DFT results

NaYBi (space group I4/mmm, no. 139), (100)-oriented surface, 7.2-Å-thick slab by SevenNet-0 (machine-learned potential) => specific surface energy 0.4 J m⁻²
IrPtO$_{4}$ (space group P$\bar{4}$2$_{1}$m, no. 113), (100)-oriented surface, 6.9-Å-thick slab by DFT-PBE => specific surface energy 1.4 J m⁻²
AgAl (space group P$\bar{6}$m2, no. 187), (11$\bar{2}$0)-oriented surface, 10.2-Å-thick slab by EAM (force field) => specific surface energy 1.1 J m⁻²
Ti$_{2}$CN (space group P$\bar{3}$m1, no. 164), (10$\bar{1}$0)-oriented surface, 7.8-Å-thick slab by PET-MAD-S 1.6 (machine-learned potential) => specific surface energy 2.7 J m⁻²
vacancy-ordered double perovskite Cs$_{2}$MoCl$_{6}$, (111)-oriented surface, 6.1-Å-thick slab by DFT-PBE => specific surface energy 0.1 J m⁻²
Cu$_{2}$NiSn (space group Cmcm, no. 63), (001)-oriented surface, 4.3-Å-thick slab by DFT-PBE => specific surface energy 1.0 J m⁻²
MoAlB MAB phase (space group Cmcm, no. 63), (001)-oriented surface, 6.2-Å-thick slab by PET-OMat-S (machine-learned potential) => specific surface energy 2.7 J m⁻²
CdZnTe$_{2}$ (space group R3m, no. 160), (11$\bar{2}$0)-oriented surface, 9.0-Å-thick slab by DFT-PBE => specific surface energy 0.2 J m⁻²
Ga$_{2}$PSb (space group Pmn2$_{1}$, no. 31), (100)-oriented surface, 6.2-Å-thick slab by SevenNet-l3i5 (machine-learned potential) => specific surface energy 0.5 J m⁻²
SnGeO$_{4}$ (space group Cmmm, no. 65), (010)-oriented surface, 6.6-Å-thick slab by WC (remark: doubtful: it includes the strain energy of another functional's geometry) => specific surface energy 1.0 J m⁻²
body-centered cubic Mo, (001)-oriented surface, 11.0-Å-thick slab by MEAM (force field) => specific surface energy 2.9 J m⁻² [expt.: Mo (Im-3m): mean surface energy = 1.96 J/m² (solid-vapor, at the melting point)]
wurtzite BeO (space group P6$_{3}$mc, no. 186), (11$\bar{2}$0)-oriented surface, 10.8-Å-thick slab by DFT-PBEsol => specific surface energy 1.6 J m⁻²
rock salt AlAs (space group Fm$\bar{3}$m, no. 225), (001)-oriented surface, 13.1-Å-thick slab by optB88-vdW (remark: doubtful: it includes the strain energy of another functional's geometry) => specific surface energy 0.5 J m⁻²
K2NaAlAs2 (space group Ibam), (010) surface, 7.6 Å film by DFT-PBE => specific surface energy 0.2 J m⁻²
GeSi$_{3}$C$_{3}$Sn (space group P3m1, no. 156), (11$\bar{2}$0)-oriented surface, 8.4-Å-thick slab by PBE+D3 (remark: doubtful: it includes the strain energy of another functional's geometry) => specific surface energy 1.1 J m⁻²
BaFe$_{2}$S$_{3}$ (space group Cmcm, no. 63), (110)-oriented surface, 6.6-Å-thick slab by DFT-PBEsol (remark: doubtful) => specific surface energy 0.4 J m⁻²
LiNbO3-type ZnSnO3 (space group R3c), (11-20) surface, 10.7 Å film by PET-MAD-S 1.6 (machine-learned potential) => specific surface energy 1.6 J m⁻²
CoCu (space group P$\bar{3}$m1, no. 164), (10$\bar{1}$0)-oriented surface, 4.4-Å-thick slab by RPBE (remark: doubtful: it includes the strain energy of another functional's geometry) => specific surface energy 1.9 J m⁻²
Fe$_{2}$Mn (space group I4/mmm, no. 139), (001)-oriented surface, 15.9-Å-thick slab by MACE-MPA-0 (machine-learned potential) => specific surface energy 2.8 J m⁻²
Al$_{4}$PAs$_{2}$Sb (space group Cm, no. 8), (010)-oriented surface, 4.1-Å-thick slab by DFT-PBEsol => specific surface energy 0.6 J m⁻²
InGaAlAs$_{3}$ (space group Imm2, no. 44), (010)-oriented surface, 6.2-Å-thick slab by PET-OMAD-S+D3(BJ) (machine-learned potential) => specific surface energy 0.9 J m⁻²
ScB$_{12}$ (space group Fm$\bar{3}$m, no. 225), (001)-oriented surface, 7.4-Å-thick slab by PW91 (remark: doubtful: it includes the strain energy of another functional's geometry) => specific surface energy 3.9 J m⁻²
In2GaSb3 (space group I-4m2), (100) surface, 4.5 Å film by PET-OMat-S+D3(BJ) (machine-learned potential) => specific surface energy 0.5 J m⁻²
Ag$_{2}$Ti$_{2}$SiGe (space group Pmn2$_{1}$, no. 31), (100)-oriented surface, 7.6-Å-thick slab by DFT (LDA) (remark: doubtful: it includes the strain energy of another functional's geometry) => specific surface energy 1.9 J m⁻²
MgZnO2 (space group P4/mmm), (110) surface, 4.2 Å film by PBE+D3 (remark: doubtful: it includes the strain energy of another functional's geometry) => specific surface energy 1.1 J m⁻²
wurtzite InSb, (11$\bar{2}$0)-oriented surface, 9.4-Å-thick slab by SevenNet-0 (machine-learned potential) => specific surface energy 0.3 J m⁻²
IrGe (space group Pnma), (001) surface, 12.5 Å film by WC (remark: doubtful: it includes the strain energy of another functional's geometry) => specific surface energy 1.7 J m⁻²
rutile GeO2 (space group P42/mnm), (001) surface, 7.2 Å film by PBEsol+D3(BJ) (remark: doubtful: it includes the strain energy of another functional's geometry) => specific surface energy 2.6 J m⁻²
PdNi (space group R$\bar{3}$m, no. 166), (11$\bar{2}$0)-oriented surface, 5.4-Å-thick slab by DFT-PBE => specific surface energy 1.7 J m⁻²
Ca$_{2}$In (space group Pnma, no. 62), (010)-oriented surface, 8.0-Å-thick slab by WC (remark: doubtful: it includes the strain energy of another functional's geometry) => specific surface energy 0.8 J m⁻²
wurtzite MgS (space group P63mc), (10-10) surface, 10.5 Å film by DFT-PBEsol => specific surface energy 0.6 J m⁻²
fluorite-type CoSi$_{2}$, (111)-oriented surface, 9.2-Å-thick slab by PET-OMat-S (machine-learned potential) => specific surface energy 1.3 J m⁻²